| formula | symmetry | system | measured | method | remark | result |
|---|---|---|---|---|---|---|
| PdNiSi2 | Pmn21 | (100) surface, 8.5 Å film | - | GGA-PBEsol | - | surface formation energy 1.81 J m⁻² |
| TiO2 | Pnma | (001) surface, 9.0 Å film | TiO2 (phase not stated): electron affinity = 4.2 eV (approximate, solar cell photoanode) | GGA-PBEsol | - | electron affinity χ 4.00 eV |
| vanadium dioxide(R) | - | - | formation enthalpy = -713 kJ/mol (tetragonal) | GGA-PBEsol | doubtful | formation enthalpy -2.36 eV per atom |
| CrFe2 | Fmmm, #69 | - | - | PET-OMat-S (machine-learned potential) | not the ground state | arithmetic mean of the Voigt and Reuss shear moduli 94.96 GPa; polycrystalline Young's modulus (Hill) 236.1 GPa |
| ordered TiGe0.5Si1.5 | C2, #5 | - | - | GGA-PBEsol | - | unit-cell edge length a 4.820 angstrom; cell length b 8.268 angstrom; c-axis length 4.909 angstrom; ρ_calc 4.922 g/cm^3; average nearest-neighbor distance ⟨d_NN⟩ 2.545 angstrom; lattice angle β of the conventional cell 119.4 deg |
| W2Cr5 | C2/m, #12 | - | - | GGA-PBE | - | density of states N(E) averaged over approximately E_F ± 0.2 eV 0.691 states/eV per atom |
| SrSn2Pb | P4/mmm, #123 | - | - | GGA-PBEsol | doubtful: it includes the strain energy of another functional's geometry | SrPb3–SrSn3 mixing energy (Pm-3m endmembers as reference) 5.905 meV atom⁻¹ |
| HfGeZrTiO8 | C2, #5 | neutral Cu interstitial, simulation box of 24 atoms | - | PBE0 | - | theoretical energy separation between the highest filled and lowest empty states 2.569 eV; total spin moment m_s of the cell 1 μ_B; maximum site-projected spin moment 0.859 μ_B |
| AlInB4N6 | Cm, #8 | - | - | GGA-PBE | doubtful: the cell and its end members may not have kept one structure | AlB2N3–InB2N3 mixing energy (Cm endmembers as reference) 17.05 meV atom⁻¹ |
| PtTe | R-3m | neutral Te-on-Pt antisite, 28-atom cell | - | GGA-PBE | - | density of states N(E) averaged over approximately E_F ± 0.4 eV 0.469 states/eV per atom |
| Cu5Zn2 | R-3m, #166 | (11-20) surface plane, 6.6 Å thin film | - | GGA-PBEsol | - | workfunction 3.92 eV |
| InSbTe3 | R3m, #160 | - | - | vdW-DF2 | doubtful: it includes the strain energy of another functional's geometry | formation enthalpy 0.01 eV per atom |
| W2MoSi6 | C2/m, #12 | neutral Si vacancy defect (next to 5 Si and 5 W), simulation box of 27 atoms | - | r2SCAN+SOC | - | density of states N(E) averaged over approximately E_F ± 0.4 eV 0.327 states/eV per atom |
| InPb4Te5 | I4/mmm, #139 | (110) surface plane, 6.4 Å thin film | - | GGA-PBEsol | - | average nearest-neighbor distance ⟨d_NN⟩ 2.994 angstrom; slab thickness d between the centres of the outermost atoms 3.432 angstrom; shortest nearest-neighbor distance 2.963 angstrom |
| In4AlGaN6 | Cm, #8 | - | - | PET-OMat-S (machine-learned potential) | - | bulk modulus 135 GPa |
| Janus SnSSe | - | free-standing 2D crystal, layer count 3 | - | PBE+D3 | doubtful | ionization potential 6.29 eV |